DFT results

Within TASK, the S_Si defect near the interface of a HfO2/SiO2 stack on Si-strained Si0.75Ge0.25(001) (2.5 Å into the Si0.75Ge0.25 from interface 1, its upper (001) face against SiO2) (remark: one site in one model; shallow levels aren't counted; includes a wider rearrangement of the stack) is found to have a lowest-energy charge state with the Fermi level at the Si0.75Ge0.25 valence band edge of 1 e and a thermodynamically stable charge state at EF = E_CBM in Si0.75Ge0.25 of 0.00 e.